First-principles data

α-cristobalite SiO2(101) with 4.9 single silanols per nm², band of the Si-O stretch of OH bonded to Si (mixed with the bend of OH bonded to Si; motion of the slab's own bonds; 6 modes per cell) at the reacting site before the step O-H* + SiMe3(NEt2) → O-SiMe2(NEt2)* + CH4, 1.6 nm² cell by r2SCAN+rVV10 (remark: such values missed their lab check in r2SCAN+rVV10) -> ω_harm (intensity-weighted mean) 916 cm^-1, harmonic wavenumber after deuteration (H → D) 879 cm^-1
β-Si3N4(0001) with 6.0 NH2 and 6.0 NH per nm², band of the bend of NH bonded to two Si (one mode per cell) at the reacting site before the step N-HfCl3* + N2H4 → N-HfCl2(NHNH2)* + HCl (earlier: HfCl4 binds at N-H and loses Cl as HCl), 1.5 nm² cell by rev-vdW-DF2 (remark: such values missed their lab check in r2SCAN+rVV10) -> ν̃_harm 1186 cm^-1
bare GaN(10-10), band of the antisymmetric N-C stretch of CH3 bonded to N (mixed with the rock of CH3 bonded to N; the higher in wavenumber of 2 such; 2 modes per cell) at the reacting site after the step Hf(NMe2)4 → Hf(NMe2)3* + NMe2*, 1.0 nm² cell by rev-vdW-DF2 (remark: the product may have lower forms) -> ω_harm (intensity-weighted mean) 1115 cm^-1
bare bixbyite In2O3(111), band of the In-O stretch of O bonded to In and Mo (2 modes per cell) at the reacting site after the step MoO2Cl2 → MoO2Cl* + Cl*, 1.8 nm² cell by PBEsol (remark: such values missed their lab check in r2SCAN+rVV10; other bonds also changed, which the equation doesn't show; the product may have lower forms; less sure, as it couples to atoms that were held) -> ω_harm (intensity-weighted mean) 339 cm^-1
pristine Ir(111) slab, band of the up-and-down vibration of H bonded to three Ir (one mode per cell) at the reacting site before the step OMe* + H* → MeOH (earlier: MeOH dissociates at a bond to H), 1.0 nm² supercell by PBEsol (remark: such values missed their lab check in r2SCAN+rVV10) -> ν̃_harm 1164 cm^-1
Si(100)-(2×1), with one NH2 and one H on each dimer, and every NH2 on the same side of the row, band of the Hf-N stretch of N bonded to two C and Hf (mixed with the rock of CH3 bonded to C; rock of CH3 bonded to N; the higher in wavenumber of 2 such; 2 modes per cell) at the reacting site after the step N-H* + Hf(NEtMe)4 → N-Hf(NEtMe)3* + HNEtMe, 1.2 nm² cell by rev-vdW-DF2 (remark: the product may have lower forms) -> ω_harm (intensity-weighted mean) 549 cm^-1
(2×2)-O/Ru(0001), 0.25 ML in hcp hollow sites, band of the antisymmetric C-H stretch of CH3 bonded to Al (2 modes per cell) at the reacting site after the step AlMe3 → AlMe2* + Me*, 1.0 nm² supercell by rev-vdW-DF2 (remark: such values missed their lab check in r2SCAN+rVV10; the product may have lower forms) -> ω_harm (intensity-weighted mean) 3004 cm^-1